- SiCl3CH3* on Co/Si-terminated CoSi2(110): rev-vdW-DF2 zero-point energy change on adsorption 0.01 eV, net Bader charge on the adsorbate -0.02 e, work function change on adsorption (one adsorbate per 1.21 nm²) -0.31 eV, highest harmonic wavenumber of the adsorbate 3034 cm-1
- Si2CN4 (Aea2), Li on Si's site: r2SCAN with HSE06 band edges + a polaron self-interaction correction (remark: an unsure finite-size correction; the host's gap may be too narrow) transition level above valence band (-2/-3) 3.41 eV, transition level below conduction band (-2/-3) 2.36 eV